Calculated properties

Sc6ZrN7 (I4/mmm) | phonons alone in r²SCAN, at 300 K | mean free path of conduction electrons at 300 K with the r2SCAN meta-GGA: 17.4 nm
ZnNdPO (R-3m) | HSE06 | theoretical density: 5.97 g/cm3 | E_hull (compound itself excluded from the hull): -82 meV per atom
scandium beryllium carbide Sc2BeC2 (I4/mmm) | r2SCAN | cell volume per atom: 12.7 Å3/atom
TeSe2O6 (P21) | r²SCAN+rVV10 | shear modulus: 22 GPa | Young's modulus of elasticity: 54 GPa
potassium manganese nitride KMn3N (P4/mmm) | r2SCAN | bulk modulus K: 57 GPa
rhombohedral lanthanum aluminate(01-18) surface | r2SCAN | surface energy: 1.59 J m⁻²
AcTiO3 (Pnma), wavelength: 633, thickness: 10 | r2SCAN | plasma energy (minimum over polarisation directions): 1.14 eV | middle principal plasma frequency normalised by the highest: 0.50 | energy width ΔE of the transparent range above the lowest plasmon resonance: 0.42 eV | reflectance at 633 nm: 7 % | negative of the ratio of the real to the imaginary part of the permittivity at 633 nm: 0.00 | lightness index L*: 30
NiTeS (Pnma) | r2SCAN (remark: the magnetic order is undecided) | maximum atomic magnetic moment μ_max: 0.28 Bohr magnetons | μ_0M_s: 0.00 T | magnitude of the spin polarization at the Fermi level: 0.00 % | ferromagnetic stabilization energy relative to the lowest competing magnetic order: -2 meV per magnetic atom
spinel Rh2MgO4 | r2SCAN | shear modulus: 58 GPa | Young's modulus of elasticity: 157 GPa
Sc3As2Se (Immm) | r2SCAN | theoretical density: 4.92 g/cm3 | E_hull (compound itself excluded from the hull): -3 meV per atom | cohesive energy per atom: 5.12 eV/atom | electronic DOS g(EF): 0.30 per eV per atom
yttrium platinum oxide Y8Pt8O27 (P-4m2) | r2SCAN | shear modulus: 87 GPa | Young's modulus of elasticity: 229 GPa
strontium bromide (SrBr2) (Pbca) | r²SCAN, without spin-orbit coupling, over all directions | electron band mass: 0.33 m₀
copper zinc aluminum telluride CuZn2AlTe4 (I-4), temperature: 300 | Boltzmann equation in r²SCAN | average lattice thermal conductivity at 300 K (r2SCAN): 11.6 W/mK | minimum principal component of κph(300 K) from the BTE at the r²SCAN level: 10.91 W/mK | lattice thermal conductivity anisotropy ratio κ_max/κ_min at 300 K (BTE, r2SCAN): 1.09 | average frequency-normalised phonon linewidth at 300 K (Boltzmann transport, r2SCAN): 0.92 % | off-diagonal share of the lattice thermal conductivity at 300 K from r2SCAN Boltzmann transport: 0.77 %
nickel gold oxide NiAu2O4 (I4/mmm), temperature: 300, grain: 50 | r²SCAN+U | largest principal value of the r2SCAN+U BTE lattice thermal conductivity tensor at 300 K: 33.88 W/mK | κl,avg (300 K, isotopically pure, BTE, r²SCAN+U): 31.39 W/mK | relative weight of four-phonon processes in the scattering of heat-conducting phonons at 300 K (r2SCAN+U Boltzmann transport): 4.0 % | phonon mean free path at 50% cumulative lattice thermal conductivity at 300 K (BTE, r2SCAN+U): 121.7 nm | lattice thermal conductivity along the a axis at 300 K from the Boltzmann transport equation with r2SCAN+U: 33.88 W/mK | lattice contribution to the thermal conductivity along b at 300 K (Peierls–Boltzmann equation, r2SCAN with a Hubbard U correction): 33.88 W/mK
magnesium palladium platinum antimonide MgPdPtSb (F-43m) | r²SCAN+rVV10 | theoretical density: 10.95 g/cm3 | E_hull (compound itself excluded from the hull): 118 meV per atom | cohesive energy per atom: 4.36 eV/atom | electronic DOS g(EF): 0.34 per eV per atom
ordered Ga0.2Al0.8N (R3m) | HSE06 | E_f: -1.29 eV/atom